Computed values

Crystal & Symmetry & System & Functional & Remark & Result \\
\hline
clean Cu(111) & - & reaction Hf(NMe2)4 → C8H23HfN4* + H* (by C-H scission; Hf(NMe2)4 = tetrakis(dimethylamido)hafnium) at a full inhibitor layer of trichloro(propyl)silane (bound by Si(nPr)Cl3 → SiC3H7Cl2* + Cl*; 2.0 per nm²), less one molecule per cell,, cell footprint 1.48 nm², gas pressure set to 10 Pa & transition-state theory on optB88-vdW//r2SCAN+rVV10 & not checked against measurements; the inhibitors move aside, over an unknown barrier; with estimated vibrations & Arrhenius activation energy of the reaction from the adsorbed state at 250 °C 0.74 eV; log10 of the first-order rate constant for reaction of the adsorbed species, in s⁻¹, at 250 °C 2.8; common logarithm of the rate coefficient for the reverse process (per second) at 250 °C 6.9; log10 of the reactive sticking probability at 250 °C -2.6 \\
α-quartz germanium dioxide & P3$_{1}$21, no. 152 & O-site vacancy neighboring H at an interstitial site, charge 0, spin 1/2, about C1 symmetry, nucleus: Ge with 3 O at 1.79 to 1.81 Å, with the most spin & DD-PBE0 on HSE06 geometries & this charge is never the stable one; the isotropic part lacks core polarization & isotropic hyperfine coupling A$_{iso}$ of the ⁷³Ge nucleus -702 MHz; ⁷³Ge anisotropic hf coupling A$_{aniso}$ (A∥ = A$_{iso}$ + 2A_aniso) -13.3 MHz \\
amorphous indium gallium zinc oxide with an atomic ratio of In:Ga:Zn = 4:2:3 & - & O atom (neighbours Zn at 2.01 Å (which has 5 O), In at 2.11 Å (5 O), In at 2.12 Å (5 O), Ga at 2.15 Å (5 O); 2.77 Å from the defect) at an O vacancy (charge +2; the missing O was bonded to 2 In and 1 Ga; nearest metals In at 2.3 Å, In at 2.3 Å, Ga at 2.4 Å, Zn at 2.6 Å and Zn at 3.4 Å) & r²SCAN & not checked against measurements; a learned potential made the glass; without the cell's charged background, about 0.2 eV higher per unit of positive charge; with the core hole its sign may differ & initial-state O 1s core-level shift (CLS) from the mean O binding energy in the defect-free film 0.43 eV; ΔE$_{B}$(O 1s, initial state) with respect to the same site in the defect-free cell 0.58 eV \\
gas-phase reaction Ir(EtCp)(chd) → Ir(cyclo[C(CH2)CHCHCHCH])(chd) + CH3 & - & chd: 1,3-cyclohexadiene & optB88-vdW//PBE0-D3(BJ) & not checked against measurements & heat of reaction, ΔH, at 298 K 310.6 kJ mol⁻¹ \\